| Crystal | Space group | Functional | Relative energy of the rutile phase [meV/atom] |
|---|---|---|---|
| antifluorite Li₂S | Fm3̄m | r2SCAN | 113 |
| SrH2 | Fm-3m | r2SCAN | 120 |